Computed values

radium sulfide (RaS₂) (C2/c) / HSE (remark: doubtful: it includes the strain energy of another functional's geometry) / ΔEf: -1.47 eV atom⁻¹